1. Al at the (10-13)[1-210] symmetric tilt grain boundary in hcp Ru, substituting for Ru, 2.25 solute atoms per nm²: PBEsol + Landauer transport (remark: the same calculation in r2SCAN missed its lab check on pure metals' clean boundaries; may not be converged) added area-specific resistance vs. the undoped boundary 0.158 fΩ m², specific resistance 0.479 fΩ m², ⟨R⟩, average electron reflection probability 45.5 %, G/A (Landauer) 0.9514 ×10¹⁵ S/m²
2. amorphous InGaZnO4 of low density (4.75 g/cm³), O atom (bonded to 1 In and 2 Ga; 3.09 Å from the defect) at an O vacancy (charge +2; the missing O was bonded to 1 In and 2 Ga; nearest metals Ga at 1.9 Å, Ga at 2.0 Å, In at 2.4 Å, Ga at 3.3 Å and Ga at 3.5 Å): LAK on r2SCAN geometries (remark: such values missed their lab check; a learned potential made the glass) C_Q (e²qQ/h) of ¹⁷O 5.72 MHz
3. the aqueous oxidation of the Ge-Ge bond of Ge(SiH3)2(OH)-GeH3 (a cluster model of SiGe) by peracetic acid, 3 further explicit waters, etchant at 1 mol/L, one-step oxidation: LC-ωPBE-D3(BJ)/SMD//B3LYP-D4 (remark: this method missed its lab check; the change with temperature is unreliable; B3LYP-D4 and ωB97M-V disagree, so the saddle may be misplaced; ωB97M-V's barriers for Ge and SiGe are far above those from measured etch rates) base-10 logarithm of the per-bond Eyring rate in s⁻¹ at 80 °C and an etchant concentration of 1 mol L⁻¹ -12.1
4. amorphous MoO3 with 4.1 OH/nm² (model of the native oxide on Mo), MoO2Cl2 adsorbed on a full inhibitor layer of butylphosphonic acid (bound by BuPO3H2 + OH* → PC4H10O3* + H2O; 3.4 per nm²), less one molecule per cell,, at a gas pressure of 10 Pa, in a 1.46 nm² simulation cell: transition-state theory on HSE06-D3(BJ)//r2SCAN+rVV10 (remark: not checked against measurements; one patch of a glass that a learned potential made; the reference layer relaxed to a lower form; with estimated vibrations) base-10 logarithm of the equilibrium fractional coverage of the intact adsorbate at 400 °C, without reactions -8.0
5. freestanding (001)-oriented monoclinic HfO2 (P21/c) thin film with a thickness of 4 cation layers, each surface carrying 2 added H2O per 26 Å²: HSE06 on r2SCAN+rVV10 geometries (remark: not checked against measurements; sensitive to the arrangement of H; the k-mesh can miss a band edge) electron affinity (EA) based on the bulk conduction band edge, averaged over the top and bottom surfaces 1.33 eV
6. ZrSi2 in Cmcm, no. 63, Pt_Si center, 4c Si position, closest atom Si at 2.39 Å: RPBE (remark: not checked against measurements) formation energy relative to the most stable Pt site in the extreme Zr-rich limit, where a native defect has zero formation energy 0.48 eV, formation energy relative to the most stable Pt site in the extreme Si-rich limit, where a native defect has zero formation energy 1.10 eV, defect formation energy relative to the lowest-energy Pt site, with chemical potentials halfway between their extremes 0.48 eV
7. *CF3C(O)CC(CF)O → *CF2C(O)CC(CF)O + *F over Cu(111): rev-vdW-DF2 (remark: this method missed its lab check) activation energy from the adsorbed reactant 0.79 eV
8. α-quartz SiO2 in P3221, no. 154, Si_i center, μ_tot(q = +2) = 0 μB, μ_tot(q = +1) = 1 μB, q = +2 in a metastable atomic configuration: r2SCAN (remark: such values missed their lab check) Franck–Condon shift d_FC in charge state +2, from the geometry of charge state +1 2.25 eV, Franck–Condon shift d_FC in charge state +1, from the geometry of charge state +2 2.44 eV
9. gaseous Ti(NEt2), name: (diethylamido)titanium: r2SCAN-D4//ωB97X-D3(BJ) (remark: the doublet is spin-contaminated, so the true gap may differ much; a ground state's spin is unsure) electronic spin-state splitting E_doublet − E_quartet 0.44 eV
10. reaction Ni(CO)4* → Ni(CO)3* + CO* on Al/Ni-terminated NiAl(110) precovered with 6.4 CO per nm², slab cell with a surface area of 0.94 nm²: rev-vdW-DF2 (remark: this method missed its lab check on clean surfaces' barriers) activation energy from the adsorbed reactant 0.38 eV
11. alpha-Al2O3 in R-3c, F on O's site next to a vacancy of O, charge 0, spin 1/2, about C1 symmetry, nucleus: Al with 5 O at 1.88 to 2.01 Å, 2.71 Å from the atom with the most spin: r2SCAN on HSE06 geometries (remark: the isotropic part lacks core polarization) isotropic hyperfine parameter a for ²⁷Al 480 MHz, ²⁷Al anisotropic hyperfine constant b (A∥ = a + 2b) 18.8 MHz
12. gas-phase reaction In(guan)3 → In(guan)2 + guan, guan: N,N'-diisopropyl-2-dimethylamidoguanidinato: ωB97M(2)//PBE0-D3(BJ) (remark: not checked against measurements) bond-breaking enthalpy at 298 K 339.8 kJ mol⁻¹
13. clean Si(001)-(2×1), reaction GeH2(g) → GeH2* (addition to dangling bonds; the Ge atom bridges the two sites) at neighbouring atoms of two dimers in one row (bare Si and bare Si), in-plane supercell area 2.36 nm²: RPBE//r2SCAN+rVV10 (remark: r2SCAN+rVV10 missed its lab check on barriers; a barrierless path may exist; a lower path may exist; a state with two lone dangling bonds may have a lower, spin-polarized form) forward reaction barrier from the adsorbed state 0.86 eV, E_TS − E(separated reactants) -1.40 eV, backward reaction barrier 0.72 eV
14. SiHF2(a) → SiHF(a) + F(a) on the Si-terminated (112) face of the tetragonal polymorph of MoSi2: r2SCAN+rVV10//rev-vdW-DF2 (remark: the same calculation in rev-vdW-DF2 missed its lab check; the saddle is mainly another motion than the bond's breaking) activation energy from the adsorbed reactant 0.38 eV
15. otherwise Cl-covered Ge(001)-2×1, reaction SiH2(g) → SiH2* (addition to dangling bonds; the Si atom bridges the two sites) at the two atoms of one dimer (bare Ge and bare Ge), 2.56 nm² cell: r2SCAN+rVV10 shorter of the two new Si-Ge bond distances in the product 2.36 angstrom, longer of the two new Si-Ge bond distances in the product 2.37 angstrom
16. gas-phase dissociative attachment (e + CuCl(NH2) → NH2 + CuCl⁻): PBE0-D3(BJ)//ωB97X-D3(BJ) (remark: not checked against measurements; the double hybrid and the other functionals disagree) minimum energy thermochemically required for the reaction at 0 K 1.03 eV
17. wurtzite CdS in P63mc, Sb on S's site: DD-RSH-CAM (remark: this method missed its lab check on levels) emission FWHM at 300 K for electron capture in charge state 0 0.39 eV
18. amorphous oxide of Ga and Zn in the atomic ratio 1:5, Zn atom (bonded to 4 O; 3.95 Å from the defect) at an O vacancy (charge 0; the missing O was bonded to 4 Zn; nearest metals Zn at 1.5 Å, Zn at 1.7 Å, Zn at 2.0 Å, Zn at 2.1 Å and Zn at 2.8 Å): HSE06 on r2SCAN geometries (remark: such values missed their lab check; a learned potential made the glass) ⁶⁷Zn quadrupolar coupling constant C_Q -15.5 MHz
19. clean TiN(100) surface, reaction MoO2Cl2 → MoO2Cl* + Cl* at a full inhibitor layer of butanal (bound by butanal → C4H7O* + ½ H2; 5.6 per nm²), in-plane cell area 1.78 nm²: rev-vdW-DF2//r2SCAN+rVV10 (remark: not checked against measurements) E(adsorbed products) − E(separated reactants) -0.56 eV
20. bare cubic TaN(100), distorted, surface Ta atom (bonded to 5 N, and to Xe of the adsorbate; 0.7 Å below the adsorbate-free surface's top heavy atom) beside reacted XeF2 (split into Xe (on Ta) and 2 × F (on Ta)), coverage 0.65 per nm²: RPBE ΔSCF on r2SCAN+rVV10 geometries (remark: its lab check passed, but had no case like this; the thin slab distorts; the surface is metastable, as it has a lower form; the slab is probably too thin, so it may be 0.4 eV off; its calibration, in a metal, may not carry over; other products may be lower) tantalum 4f7/2 electron binding energy below the Fermi level after calibration against a single experimental peak 23.84 eV
21. tetragonal TiBaO3, Ta_i center: r2SCAN (remark: the perfect host is probably unstable at 0 K; the guest may have taken a host atom's site; this charge state isn't settled) Bader charge of the Ta atom in charge state +5 2.93 e, Bader charge of the Ta atom in charge state +4 2.97 e
22. decomposition of adsorbed SiI3N(C(CH3)(NCH3))(CH3) to adsorbed SiI2N(C(CH3)(NCH3))(CH3) and adsorbed I over the Ru/Si-terminated (110) surface of RuSi in the CsCl structure: rev-vdW-DF2 (remark: this method missed its lab check) transition-state energy relative to the gas-phase reactant -1.06 eV
23. adsorbate-free Ir(111), B atom (in B2H3; bonded to 2 H and B, and to 2 Ir of the surface; one of 2 alike) of reacted B2H6 (split into B2H3 (on Ir) and 3 × H (on Ir)), adsorbed at an areal density of 0.98/nm²: r2SCAN+rVV10 (remark: other products may be lower) B-H bond length (min) 1.20 angstrom, longest B–H bond length 1.34 angstrom, bond distance R(B–B) 1.85 angstrom, shortest adsorbate–surface B–Ir distance 2.12 angstrom, longest B–Ir bond length to the surface 2.14 angstrom, vertical distance above the highest heavy atom of the adsorbate-free surface 1.7 angstrom
24. aqueous conversion of [Ni(C2H6NO)(H2O)4]⁺ (octahedral, triplet, ligand bound by 1 alcohol O and 1 amine N) to [Ni(C2H7NO)(OH)(H2O)3]⁺ (octahedral, triplet, ligand bound by 1 alcohol OH and 1 amine N, protonated at coordinated alcohol O), balanced by liquid water; ligand, in any protonation state: ethanolamine: ωB97M-V/SMD//B3LYP-D4 with no outer waters (remark: not checked against measurements) standard Gibbs free energy change at 25 °C 5.9 kJ mol⁻¹